First-principles data

Compound; Symmetry; System; Functional; Remark; Result
monoclinic HfO₂; -; complex of Si replacing Hf and Ta replacing Hf (Si_{Hf}–Ta_{Hf}); HSE06; shallow levels aren't counted; highest charge state in which the defect is stable 2 e
GaN; -; complex of S replacing N and F in an interstitial position (S_{N}–Fᵢ); HSE06; "the host may rearrange around S_N–F_i(+2); shallow levels aren't counted"; highest charge state in which the defect is stable 2 e
4H-SiC; P63mc; Ge on Si's site next to Si on C's site; HSE06; "Ge_Si–Si_C(+1) can rearrange into a lower defect; shallow levels aren't counted"; highest charge state in which the defect is stable 1 e
AlN; -; complex of Hf replacing Al and Zr replacing Al (Hf_{Al}–Zr_{Al}); HSE06; shallow levels aren't counted; "highest charge state in which the defect is stable 2 e; lowest charge at which the defect is stable -1 e"
Si; -; complex of a substitutional Au impurity and Cr in an interstitial position (Au_{Si}–Crᵢ); HSE06; shallow levels aren't counted; "highest charge state in which the defect is stable 1 e; lowest charge at which the defect is stable -1 e"